[r2SCAN meta-GGA] Ga1 Ir8 Si3 Zn4 in P1: formation energy = -0.47 eV atom⁻¹
[r2SCAN meta-GGA] C1 Hf3 O1 in R3m: net magnetization = 0.00 Bohr magnetons per atom
[r2SCAN meta-GGA] Be1 Hg4 Se5(1 0 0) slab in I-4: γ_surf = 0.20 J/m²
[r2SCAN meta-GGA] Cr4 Li1 N5 in P-1: formation energy = -0.75 eV atom⁻¹